First-principles data

the ScFe2(111) surface (space group Fd-3m) was studied in r²SCAN, where its work function Φ equals 3.14 eV.
Within r²SCAN, the TiTaSi(100) surface (space group Fddd) is found to have a work function Φ of 4.30 eV.
the CaNi2As2(102) surface (space group I4/mmm) (no spin) was studied in r2SCAN+rVV10, where its work function Φ equals 4.30 eV.
Within r2SCAN+rVV10, the (121) surface of Ba3Au4Sb4 (space group Immm) is found to have a work function Φ of 3.51 eV.
Within r²SCAN, the GdMnB4(010) surface (space group Pbam) is found to have a work function Φ of 4.16 eV.
the ZrGeSb(001) surface (space group P4/nmm) was studied in r²SCAN, where its work function Φ equals 4.92 eV.
the MnPt8(110) surface (space group I4/mmm) was studied in r²SCAN, where its work function Φ equals 5.55 eV.
Within r²SCAN, the LaAu(110) surface (space group Cmcm) is found to have a work function Φ of 3.55 eV.
Within r²SCAN, the Sc4ZrN4(310) surface (space group I4/m) is found to have a work function Φ of 2.52 eV.
the Ho3TlN(210) surface (space group Pm-3m) was studied in r²SCAN, where its work function Φ equals 3.38 eV.
The (210) surface of Ta3Si (space group P42/n) was studied in r²SCAN, where its work function Φ equals 3.84 eV.
the Zr3SbN(130) surface (space group Cmcm) was studied in r²SCAN, where its work function Φ equals 3.70 eV.
the Sr2Cu3Sn5(121) surface (space group Ibam) was studied in r²SCAN, where its work function Φ equals 3.07 eV.
the Dy3Co3Cu(001) surface (space group Cmcm) was studied in r²SCAN, where its work function Φ equals 3.56 eV.
Within r²SCAN, the (110) surface of LiCu (space group Fd-3m) is found to have a work function Φ of 3.49 eV.
Within r²SCAN, the ZrRhSi2(211) surface (space group Pnma) is found to have a work function Φ of 4.27 eV.
the LiSc2Os(111) surface (space group Fm-3m) was studied in r2SCAN+rVV10, where its work function Φ equals 2.93 eV.
The (101) surface of Ba2GaN (space group Pnma) was studied in r²SCAN, where its work function Φ equals 2.36 eV.
Within r²SCAN, the (100) surface of MnCo2Ga8 (space group Cmmm) is found to have a work function Φ of 3.94 eV.
the PrPt2(311) surface (space group Fd-3m) was studied in r²SCAN, where its work function Φ equals 3.14 eV.
the MnVTe3(10-1) surface (space group P21/m) was studied in r2SCAN+rVV10, where its work function Φ equals 5.06 eV.
Within r²SCAN, the Zr2Zn2Al(150) surface (space group Cmmm) is found to have a work function Φ of 4.30 eV.
Within r2SCAN+rVV10, the TiMo2C2(11-1) surface (space group C2/c) is found to have a work function Φ of 3.53 eV.
the LiNi3Ga4(01-15) surface (space group R-3m) (no spin) was studied in r²SCAN, where its work function Φ equals 4.07 eV.